Simulation summary

* CaLaZnIn, slab model of the (110) surface, about 8 Å thick, with strontium in place of the outermost calcium: GAM calculated VBM–CBM gap 0.00 eV
* AuAsTe (001) surface (space group C2/m), slab thickness = 13.1 Å: DFT-PBEsol WF 4.54 eV
* In2Al2GaAs4Sb (space group Imm2): PET-OMat-S+D3(BJ) (machine-learned potential) formation enthalpy -0.22 eV/atom
* Nb$_2$Pt$_3$ (001) surface (space group Immm), slab thickness = 7.1 Å: DFT-PBEsol calculated VBM–CBM gap 0.00 eV
* CrF$_5$ (space group C2/c), fluorine-site chlorine (ClF) (site 2 of 3), 1-in-30 replacement: DFT (LDA) (remark: doubtful) calculated widest DOS gap near the Fermi level E$_F$ 0.572 eV
* MgAl$_4$O$_7$ (space group C2/c), neutral aluminum self-interstitial (Al$_{i}$), 48-atom supercell: revPBE0 calculated widest DOS gap near the Fermi level E$_F$ 2.325 eV, calculated energy gap between occupied and unoccupied states 2.302 eV, total spin moment m$_s$ of the cell 1 μ_B, maximum site-projected spin moment 0.091 μ_B
* Ta$_3$V$_3$Rh$_2$ (space group R32): r2SCAN+SOC (remark: doubtful: it includes the strain energy of another functional's geometry) formation enthalpy -0.34 eV/atom
* WPt$_5$ (100) surface (space group Cmmm), slab thickness = 7.8 Å: r2SCAN+SOC (remark: doubtful: it includes the strain energy of another functional's geometry) surface energy σ 2.26 J/m2
* Mo2ReSnS8 (space group Cm), Sb substituting for Mo, 1 in 4: r2SCAN+rVV10 lattice parameter a 6.849 Å, lattice parameter b 24.12 Å, lattice parameter c 3.304 Å, doped-site bond distance d$_{avg}$, averaged over the 6 nearest neighbours 2.583 Å, lattice volume change on a per-atom basis 4.238 %
* La$_3$VAlS$_7$ (space group P6$_3$), neutral vacancy on the lanthanum sublattice (v$_{La}$), 24-atom supercell: DFT-r2SCAN (remark: not the ground state) calculated energy gap between occupied and unoccupied states 0.059 eV
* Sn$_5$BiSe$_6$ (space group C2/m), tin-site indium (InSn) (site 3 of 3), 1-in-20 replacement: r2SCAN+rVV10 (remark: doubtful: the cells may differ in a second way, such as a distortion that only some of them made, so their differences needn't come from the stated change) density of states N(E) averaged over approximately E$_F$ ± 0.4 eV 0.280 states/eV per atom
* ScW (101) surface (space group P4/nmm), slab thickness = 11.8 Å: DFT-PBEsol density of states N(E) averaged over approximately E$_F$ ± 0.2 eV 1.220 states/eV per atom
* Mg$_4$Al$_3$GaTe$_4$Se$_6$ (space group Cm): PET-OMAD-S+D3(BJ) (machine-learned potential) bulk elastic modulus 45 GPa
* Ti$_3$Zn$_2$N (001) surface (space group P4$_1$32), slab thickness = 6.8 Å: DFT-PBEsol surface energy σ 2.37 J/m2
* KCdBiCl6 (space group P312), neutral F interstitial, 27-atom cell: mBEEF total spin moment m$_s$ of the cell 1 μ_B, maximum site-projected spin moment 0.400 μ_B
* Au$_5$Sn (space group R32), gold-site niobium (NbAu) (next to 10 Au and 2 Sn), 1-in-20 replacement: DFT-r2SCAN lattice parameter a 5.160 Å, lattice parameter c 14.40 Å, doped-site bond distance d$_{avg}$, averaged over the 12 nearest neighbours 2.933 Å, lattice volume change on a per-atom basis 0.150 %
* BaCu$_2$Si (space group R$\bar{3}$m), copper-site lithium (LiCu), 1-in-16 replacement: DFT-PBEsol density of states N(E) averaged over approximately E$_F$ ± 0.4 eV 0.456 states/eV per atom
* K$_2$Na$_2$ThO$_4$ (space group C2/m), potassium-site calcium (CaK), 1-in-6 replacement: SevenNet-l3i5+D3(BJ) (machine-learned potential) substitution energy E$_{sub}$ -1.59 eV
* Cu$_2$ZnSiSSe$_3$ (010) surface (space group Cm), slab thickness = 11.5 Å: DFT-PBEsol EA 4.16 eV
* Co$_2$Ag$_2$Cu$_3$ (100) surface (space group C2/m), slab thickness = 8.5 Å: EAM (force field) surface energy σ 1.64 J/m2
* FePt$_2$Ni (space group P4/mmm), iron-site manganese (MnFe), 1-in-8 replacement: DFT-PBEsol density of states N(E) averaged over approximately E$_F$ ± 0.4 eV 0.920 states/eV per atom, spin polarization near E$_F$ -43.35 %, total spin moment m$_s$ of the cell 37.93 μ_B, maximum site-projected spin moment 3.645 μ_B
* Mg$_3$V$_2$O$_8$ (space group Cmce), magnesium-site silver (Ag$_{Mg}$) (site 2 of 2), 1-in-6 replacement: DFT-r2SCAN lattice parameter a 6.049 Å, lattice parameter b 11.54 Å, lattice parameter c 8.449 Å, doped-site bond distance d$_{avg}$, averaged over the 6 nearest neighbours 2.240 Å, lattice volume change on a per-atom basis 3.117 %
* Ga$_3$AlN$_2$As$_2$ (space group Cm), neutral aluminum self-interstitial (Al$_{i}$), 32-atom supercell: DFT-r2SCAN maximum host-atom displacement Δr$_{max}$ 1.335 Å
* MgPbGeSnSe4 (space group Imma): PET-OMat-S (machine-learned potential) mean atomic volume 25.8 A^3/atom
* NbPt2 (space group I4/mmm): rVV10 (remark: doubtful: it includes the strain energy of another functional's geometry) formation enthalpy -0.63 eV/atom
* CoAg (space group P3m1): DFT-HSE06 calculated VBM–CBM gap 0.00 eV
* HfTi2SiO8 (space group Cmm2): HISS calculated widest DOS gap near the Fermi level E$_F$ 4.191 eV, calculated energy gap between occupied and unoccupied states 4.191 eV
* Ta$_6$GeSe$_{11}$ (space group P3), far configuration: r2SCAN+D3(BJ)-ATM+SOC density of states N(E) averaged over approximately E$_F$ ± 0.4 eV 0.609 states/eV per atom
* SrLa7 (space group Immm), (100) surface, 7.4 Å film: DFT-r2SCAN (remark: doubtful) density of states N(E) averaged over approximately E$_F$ ± 0.2 eV 1.436 states/eV per atom
* Ca$_3$Ir$_2$Ge$_4$ (010) surface (space group C2/m), slab thickness = 6.4 Å: r2SCAN+SOC IP 3.91 eV
* Co$_2$Si$_3$, slab model of the (0001) surface, about 9 Å thick, with germanium in place of the outermost silicon: r2SCAN-L calculated VBM–CBM gap 0.00 eV
* NaCdSbS$_3$ (001) surface (space group C2/c), slab thickness = 16.5 Å: SOGGA surface energy σ 0.16 J/m2